Q: What does LAK on r²SCAN geometries give for MgZnO<sub>2</sub> (Pmc2₁) with 12.5% Zr substitution for Mg (2.6×10²¹ cm⁻³) (ordered (non-random) alloy, ordered array of neutral dopants, undoped-host r2SCAN cell, site point group Cs, SOC off) (remark: not checked against measurements; the host is distorted throughout the cell; another form is close in energy, and other methods may prefer it; the conduction band edge is ill-defined)?
A: The doping-induced energy shift of the bottom level of the split CB edge manifold is -0.628 eV, the spectral weight of the lowest level of the split conduction band edge is 73 %, the doping-induced energy shift of the second level from the bottom of the split CB edge manifold is 1.379 eV and the fraction of conduction-band-edge spectral weight in the second lowest of the split levels is 20 %.

Q: What does HSE06 on r²SCAN geometries give for the F-43m phase of BP with Ge-for-B substitution at 6.25% of the B positions (doping level 2.7×10²¹ cm⁻³) (periodic dopants in charge state q = 0, undoped lattice parameters from r2SCAN, w/o SOC) (remark: this method missed its lab check)?
A: The conduction-electron optical mass m<sub>opt</sub> is 0.420 m₀ and the bare plasma energy is 2.97 eV.

Q: What does PBEsol on HSE06 geometries give for interstitial H (charge +1; at the interface; nearest its centre are H at 0.0 Å, N at 1.0 Å and O at 2.3 Å) in a stack of (11-20) 4H-SiC with a nitrided SiO<sub>2</sub> dielectric (remark: atoms' shifts narrowly missed their lab check; one small model of the interface)?
A: The change in initial-state N 1s binding energy caused by the defect at one atom 1.0 Å from its centre is 2.48 eV, the change in initial-state O 1s binding energy caused by the defect at one atom 2.3 Å from its centre is 0.72 eV, the defect-induced Si 2p XPS binding energy shift in the initial-state approximation for the one atom of the lower-valued of 2 types located 2.4 Å from the center of the defect is 0.89 eV, the defect-induced ΔE<sub>B</sub>(Si 2p) (initial state, averaged over 2 atoms 2.4 Å from the defect center, higher of 2 distinct values there) is 0.96 eV, the change in initial-state O 1s binding energy caused by the defect at one atom 2.5 Å from its centre is 0.67 eV and the change in initial-state O 1s binding energy caused by the defect at one atom 2.8 Å from its centre is 0.69 eV.

Task: estimate the r²SCAN+rVV10 with PBEsol's Born charges and ε∞ result for perovskite CaTiO3 with 1 Zn for Ca in 8 formula units (stress-free, space group Pm, pseudocubic axes a ≤ b ≤ c, single domain at 0 K and fixed strain) (remark: this method missed its lab check; the perovskite cell's tilts and polarity may come from its cation order; the cell is polar, so this may be a frozen ferroelectric's response; r2SCAN+rVV10 overestimates undoped CaTiO3's permittivity).
Answer: effective k value along a over ±1 MV/cm 118, a-axis polarisation induced by a field of 1 MV/cm in the less polarisable sense 7.74 μC/cm², W<sub>st</sub> (1 MV/cm, E ∥ a, stiffer sense) 3.54 J/cm³, field-induced polarization along a at 1 MV/cm (softer sense) 12.95 μC/cm² and dielectric energy density under 1 MV/cm applied in the more polarizable sense along a 6.77 J/cm³